Q: What does r²SCAN+rVV10 give for a shorted capacitor of polar (Pca21) Hf0.5Zr0.5O2 (001) between W(110) electrodes (8 cation planes thick, ordered alloy, bcc W strained to fit the film, abrupt single-domain model, polarization counted from cubic fluorite, with 1/2 N added for each outermost cation at its top interface) (remark: not checked against measurements; such voltages were far off in lab checks, mostly with the wrong sign)?
A: The built-in bias from the top-minus-bottom electron barrier difference at zero electric displacement is 0.06 V.

Q: What does r²SCAN+rVV10 give for a shorted FeCAP made of (001)-oriented Pca21 Hf0.5Zr0.5O2 and (111)-oriented, titanium-terminated TiN electrodes (8 cation planes thick, ordered alloy, rock-salt TiN strained to fit the film, abrupt single-domain model, polarization counted from cubic fluorite, with 1 O added for each outermost cation at its top interface) (remark: not checked against measurements; a band edge is near the Fermi level in r2SCAN+rVV10, so carriers may spill into the film; such voltages were far off in lab checks, mostly with the wrong sign)?
A: The built-in bias from the top-minus-bottom electron barrier difference at zero electric displacement is 0.25 V.

Q: What does LDA on r²SCAN+rVV10 geometries give for a wurtzite-phase Al0.67Sc0.33N(0001) layer between two platinum (111) contacts held at the same potential (8 cation planes thick, ordered alloy with zigzag chains of the rarer cation, fcc Pt strained to fit the film, abrupt single-domain model, with Si in place of all the outermost cations at its top interface) (remark: not checked against measurements; an electrode reconstructed; such voltages were far off in lab checks, mostly with the wrong sign)?
A: The built-in bias from the top-minus-bottom electron barrier difference at zero electric displacement is 0.16 V.

Task: estimate the LDA on r²SCAN+rVV10 geometries result for the short-circuited Ru(0001)/Pca2_1-Hf0.5Zr0.5O2(111)/Ru(0001) heterostructure (6 cation planes thick, ordered alloy, hcp Ru strained to fit the film, abrupt single-domain model, polarization counted from cubic fluorite, with 1/2 N added for each outermost cation at its top interface) (remark: not checked against measurements; such voltages were far off in lab checks, mostly with the wrong sign).
Answer: built-in bias from the top-minus-bottom electron barrier difference at zero electric displacement 0.17 V

Task: estimate the RPBE on r²SCAN+rVV10 geometries result for the short-circuited Mo(110)/Pca2_1-Hf0.5Zr0.5O2(001)/Mo(110) heterostructure (8 cation planes thick, ordered alloy, bcc Mo strained to fit the film, abrupt single-domain model, polarization counted from cubic fluorite, with 1/2 O added and 1/2 H added for each outermost cation at its top interface) (remark: not checked against measurements; such voltages were far off in lab checks, mostly with the wrong sign).
Answer: built-in bias from the top-minus-bottom electron barrier difference at zero electric displacement 0.14 V